Ru [P63/mmc, No. 194], titanium atoms randomly occupying ruthenium lattice sites, concentration of 3.1 per 100 host sites | DFT-PBEsol | N(EF): 0.79 states/(eV atom)